Simulation summary

compound, symmetry, system, functional, remark, result
rock-salt GdP, -, "(001) facet, 11.3 Å thick film", DFT (LDA), doubtful, spin polarisation near the Fermi level 32.42 %
Pd₄Te, Fdd2, -, DFT-r2SCAN, -, volume 16.6 Å³/atom
CaLa3Pt8, R3m, "neutral La-on-Pt antisite (site 4 of 4), 48-atom cell", DFT-r2SCAN, -, density of states within about 0.4 eV of the Fermi level 0.488 states/eV per atom
La6In2CO, Fm-3m, "B substituting for C, 1 in 4", DFT-r2SCAN, -, lattice constant a 10.38 Å; mean distance from the doped site to its 6 nearest neighbours 2.627 Å; change in volume per atom 1.126 %